Calculated properties

compound; space group; method; remark; ΔE (vs. R-3 phase) [meV per atom]
S; P3221; PBEsol+D3(BJ); doubtful: it includes the strain energy of another functional's geometry; -12.39